formula	space group	case	functional	remark	result	experiment
rhombohedral SrAl₂Sb₂O₇	R32	-	diffusion Monte Carlo on cohesion (with LDA's fixed nodes, against r²SCAN)	-	DMC correction to E_coh 0.02 eV per atom	-
monoclinic ZrSe₄	P2₁/m	-	r²SCAN+rVV10	-	average volume per atom 25.3 Å3/atom	-
ScZrTiFe6	I-4m2	double counting: fixed, bands: r2scan, kelvin: 600	r²SCAN+DMFT at 600 K with a fixed double counting, paramagnetic	-	DMFT bandgap Eg in the PM phase 0.0 eV; largest long-time local moment (z component, paramagnetic DMFT) 0.83 μB; maximum root-mean-square z component of the instantaneous local moment in DMFT 1.98 μB	-
orthorhombic dicalcium silicate (Ca₂SiO₄)	Pna2₁	-	r²SCAN	-	net spin moment 0.00 μB per atom	-
orthorhombic BaS₃O₉	Imm2	-	HSE06	-	calculated band gap 4.01 eV	-
trigonal Li₄CoFeS₄	P3m1	-	r²SCAN	the magnetic order is undecided	net spin moment 0.00 μB per atom	-
orthorhombic CoPtGa₂O₆	Pnnm	-	HSE06	the magnetic order is undecided	net spin moment 0.00 μB per atom	-
tetragonal Pd₂O(SO₄)	I4₁/a	-	r²SCAN	-	ρ_calc 5.61 g cm⁻³; energy relative to the most stable decomposition products 36 meV/atom; cohesive energy per atom 4.08 eV per atom	-
cubic FePd₆Pt	Fm3̄m	double counting: fixed, bands: r2scan, kelvin: 600	r²SCAN+DMFT at 600 K with a fixed double counting	-	magnetic-ion share of the DMFT DOS at the gap edge where that share is smaller (0 if gapless or if a wide band sets the gap) 0.00 %; site-averaged persistent magnetic moment μ_Fe in DMFT 3.16 μB	-
MoGa2Si	C2/c	-	r²SCAN	-	ρ_calc 6.09 g cm⁻³; energy relative to the most stable decomposition products 113 meV/atom; cohesive energy per atom 4.17 eV per atom; DOS(EF) 0.20 per eV per atom	-
trigonal Ag₃PdGaO₄	P31m	-	r²SCAN	the magnetic order is undecided	site magnetic moment (max.) 0.38 μB; volume magnetization μ0M 0.03 T; magnitude of the spin polarization at the Fermi level 39 %; magnetic energy difference ΔE = E_other − EFM (lowest-energy other order) 0.0 meV per magnetic atom	-
triclinic AlNb₃O₆	P1	-	r²SCAN	-	average volume per atom 12.0 Å3/atom	-
rhombohedral Y₄CN₂	R3̄m	-	r²SCAN+rVV10	-	net spin moment 0.00 μB per atom	-
monoclinic MnRh₃Sb₄	C2/c	-	r²SCAN+rVV10	-	average volume per atom 19.4 Å3/atom	-
rhombohedral B₂Te₃S₆	R3̄c	-	r²SCAN	-	average volume per atom 30.5 Å3/atom	-
monoclinic lithium tetraiodogallate (LiGaI₄)	P2₁/c	(103̄)-oriented surface	r²SCAN+rVV10	perhaps lowered by a distortion	surface energy σ 0.15 J/m²	-
Pt8ReO4(PO4)(SO4)6	P-4	-	derived from G0W0 from HSE06	-	G0W0 correction to the HSE06 band gap 1.15 eV	-
hexagonal TiMnGe	P6̄2m	j: 0.7, double counting: fixed, kelvin: 600	PBEsol+DMFT at 600 K with J = 0.7 eV and a fixed double counting	-	magnetic-ion share of the DMFT DOS at the gap edge where that share is smaller (0 if gapless or if a wide band sets the gap) 0.00 %	-
orthorhombic AgInZrTe₄	Pnma	-	r²SCAN+rVV10	-	average volume per atom 30.4 Å3/atom	-
Cr6C	C2/m	-	r²SCAN	-	average volume per atom 10.4 Å3/atom	-
orthorhombic Ag₅AlS₄	Ama2	-	r²SCAN+rVV10	-	net spin moment 0.00 μB per atom	-
Zr6MnRu3Al2O2	Imm2	-	r²SCAN	-	ρ_calc 7.49 g cm⁻³; energy relative to the most stable decomposition products 16 meV/atom; cohesive energy per atom 6.21 eV per atom; DOS(EF) 0.62 per eV per atom	-
tetragonal calcium borohydride (Ca(BH₄)₂)	P4̄n2	-	HSE06	-	calculated band gap 7.17 eV	-
BaGa4C5	P21/m	-	r²SCAN+rVV10	-	ρ_calc 4.96 g cm⁻³; energy relative to the most stable decomposition products 66 meV/atom; cohesive energy per atom 5.49 eV per atom; DOS(EF) 0.16 per eV per atom	-
hexagonal NiBe₂	P6₃/mmc	-	r²SCAN	-	bulk modulus 173 GPa	-
monoclinic SrCeBiAuO₆	P2/m	-	r²SCAN	-	bulk modulus 103 GPa	-
monoclinic LiBa₄GaSb₄	P2₁	-	r²SCAN+rVV10	-	formation enthalpy -1.09 eV per atom	-
SrTi2H6	P-1	-	r²SCAN	-	formation enthalpy -0.53 eV per atom	-
In3Te4Br	Cm	-	AMSET (on r²SCAN's bands)	-	electron mobility in the cell 117.3 cm²/Vs; μp in the cell 12.3 cm²/Vs	-
orthorhombic Mo₂Re₂H₃	Pbam	(010)-oriented surface	r²SCAN	-	surface energy σ 2.11 J/m²	-
Al2Si2O7	C2/m	-	r²SCAN	-	formation enthalpy -3.08 eV per atom	Al2Si2O7 (metakaolinite): formation enthalpy -792.7 kcal/mol, or -3.125 eV/atom (298 K)
rhombohedral carbon dioxide (CO₂)	R3̄m	-	r²SCAN+rVV10	-	net spin moment 0.00 μB per atom	-